Formula & Symmetry & Functional & Remark & ΔE$_f$ [eV atom⁻¹] \\
\hline
monoclinic Ag$_5$Te$_2$Se & C2/c, No. 15 & PBEsol & - & 0.03 \\
orthorhombic Al$_{16}$Ni$_2$Ta$_4$NbTi & Fmm2, No. 42 & SevenNet-0 (machine-learned potential) & - & -0.37 \\
SnHg3S4 & P-43m & N12 & - & -0.08 \\
hexagonal Zr$_4$Mg$_3$ & P6$_3$/m, No. 176 & HSE06 & doubtful: it includes the strain energy of another functional's geometry & 0.04 \\
HfTiBi & Pnma & r²SCAN & - & -0.20 \\
SrAgAl3Ga3 & P4mm & r2SCAN+SOC & - & -0.26 \\
tetragonal NiTiHfSi$_2$ & I$\bar{4}$m2, No. 119 & optB86b-vdW & doubtful: it includes the strain energy of another functional's geometry & -0.53 \\
tetragonal NiPdLaGe$_2$ & P4/nmm, No. 129 & SOGGA & - & -0.87 \\
trigonal Cs$_2$SiH$_6$ & P$\bar{3}$m1, No. 164 & PBEsol+D3 & doubtful: it includes the strain energy of another functional's geometry & -0.38 \\
hexagonal Ga$_3$PtMg$_3$Ge$_2$ & P$\bar{6}$2m, No. 189 & vdW-DF-C09 & doubtful: it includes the strain energy of another functional's geometry & -0.37 \\
hexagonal TlYSeTe & P$\bar{6}$m2, No. 187 & r²SCAN & - & -1.43 \\
ZrTe2S & P21/m & rev-vdW-DF2 & - & -0.93 \\